transition-state theory with Eckart tunneling on PW6B95-D3(BJ)//ωB97X-D3(BJ) (ωB97X-V for some structures) gives the homogeneous gas reaction in which NiCl2 and SiH2Cl2 swap ligands to yield NiHCl and SiHCl3 (remark: not checked against measurements) a log10 k_HPL at 100 °C (k in cm³/molecule/s) of -18.9, a log10 k_HPL at 200 °C (k in cm³/molecule/s) of -17.8, a log10 k_HPL at 300 °C (k in cm³/molecule/s) of -17.1 and a log10 k_HPL at 400 °C (k in cm³/molecule/s) of -16.5.

transition-state theory with Eckart tunneling on PBE0-D3(BJ)//ωB97X-D3(BJ) gives the gas-phase formation of HfClF3 and HCl from HfCl2F2 and HF by protonolysis (remark: the same calculation in ωB97M-V missed its lab check on rates; overstated, as the saddle lies below the reactants) a log10 k_HPL at 100 °C (k in cm³/molecule/s) of -11.9, a log10 k_HPL at 200 °C (k in cm³/molecule/s) of -12.1, a log10 k_HPL at 300 °C (k in cm³/molecule/s) of -12.2 and a log10 k_HPL at 400 °C (k in cm³/molecule/s) of -12.3.

transition-state theory with Eckart tunneling on ωB97M-V//ωB97X-D3(BJ) gives the homogeneous gas reaction in which MoBr4 and SiH(CH3)3 swap ligands to yield MoHBr3 and SiBr(CH3)3 (remark: not checked against measurements) a log10 k_HPL at 100 °C (k in cm³/molecule/s) of -24.1, a log10 k_HPL at 200 °C (k in cm³/molecule/s) of -22.1, a log10 k_HPL at 300 °C (k in cm³/molecule/s) of -20.7 and a log10 k_HPL at 400 °C (k in cm³/molecule/s) of -19.8.

transition-state theory with Eckart tunneling on ωB97M-V//ωB97X-D3(BJ) gives the gas-phase silylation MgCp2 + SiH4 → Mg(SiH3)Cp + CpH (remark: not checked against measurements) a log10 k_HPL at 100 °C (k in cm³/molecule/s) of -34.7, a log10 k_HPL at 200 °C (k in cm³/molecule/s) of -30.0, a log10 k_HPL at 300 °C (k in cm³/molecule/s) of -26.8 and a log10 k_HPL at 400 °C (k in cm³/molecule/s) of -24.5.